## Nb<sub>2</sub>NiO<sub>6</sub> (space group C2/m, no. 12)
MVS results
remark: doubtful
electron effective mass m*: 6.10 m₀

## AlTiSc<sub>2</sub> (space group Fm-3m, no. 225)
HSE06 results
remark: doubtful
modulus of rigidity (Hill average): 48.23 GPa
Young's modulus (Voigt–Reuss–Hill average): 119.6 GPa
elastic constant C<sub>11</sub>: 109.8 GPa
elastic constant C<sub>12</sub>: 59.95 GPa
elastic constant C<sub>44</sub>: 74.89 GPa
ν<sub>H</sub>: 0.240

## Ga<sub>3</sub>InP<sub>2</sub>Sb<sub>2</sub> (space group Pm, no. 6), -1.5% uniaxial strain along [100]
SevenNet-l3i5 (machine-learned potential) results
E<sub>strained</sub> − E<sub>unstrained</sub>: 1.368 meV per atom
stress along the uniaxial loading direction (positive for tension): -1.120 GPa

## Zr<sub>3</sub>N<sub>2</sub>S (space group P6<sub>3</sub>/mmc, no. 194)
r2SCAN results
calculated E<sub>g</sub>: 0.0 eV

## 2H-AlAuO<sub>2</sub> (space group P6<sub>3</sub>/mmc, no. 194)
HISS results
calculated minimum direct energy gap: 2.881 eV

## Sr<sub>3</sub>BaO<sub>4</sub> (space group Pm-3m, no. 221), +2% biaxial strain in the (001) plane, other dimensions held
SevenNet-0 (machine-learned potential) results
lowest zone-centre optic mode frequency (negative when imaginary): 39.06 1/cm

## Cu<sub>2</sub>ZnCl<sub>4</sub> (space group I-42m, no. 121), at 16 GPa
LAK results
mean atomic volume: 17 Å^3/atom

## Ti<sub>2</sub>BiNaO<sub>6</sub> (space group Imm2, no. 44)
r2SCAN+D3(BJ)-ATM results
remark: without LO-TO splitting
highest optical phonon frequency at Γ: 818 1/cm

## Cd<sub>2</sub>MgO<sub>3</sub> (space group Immm, no. 71), on the lattice of MgZn2O3
HSE06 results
calculated E<sub>g</sub>: 2.5 eV

## WTiGe2 (space group P-6m2)
r2SCAN results
ρ(300 K): 20 micro-ohm cm

## ZnRuZrSc (space group F-43m, no. 216)
mBEEF results
mean atomic volume: 18 Å^3/atom

## ZnCo<sub>4</sub>Nb<sub>3</sub> (space group R-3m, no. 166)
PBEsol results
ΔE<sub>f</sub>: -0.1 eV atom⁻¹